Crystal	Space group	Method	Volume [Å³/atom]
orthorhombic BaNiRuGe2	F222, no. 22	r²SCAN+rVV10	20
trigonal PbHg2SeTe2	P3m1, no. 156	vdW-DF2	33
orthorhombic Zr3HfTi2Ge2Si	Amm2, no. 38	rMS-RPBEl	19
rhombohedral Mg5In	R32, no. 155	DFT-r2SCAN	22